DFT results

Q: What does r²SCAN give for a sodium–indium defect pair (NaZn–InZn) in B4 zinc(II) oxide (defect charge of 0) (remark: such values missed their lab check, which had only other elements)?
A: The Zn 2p initial-state CLS (binding-energy scale, perfect-crystal reference) of one atom at a distance of 2.9 Å from the defect centre is 0.00 eV, the Zn 2p initial-state CLS (binding-energy scale, perfect-crystal reference) of one atom at a distance of 3.9 Å from the defect centre is -0.05 eV, the initial-state contribution to the Zn 2p XPS binding-energy shift from the pristine crystal, averaged over 2 atoms 4.3 Å from the defect centre is -0.21 eV and the initial-state contribution to the Zn 2p XPS binding-energy shift from the pristine crystal, averaged over 2 atoms 4.6 Å from the defect centre is -0.20 eV.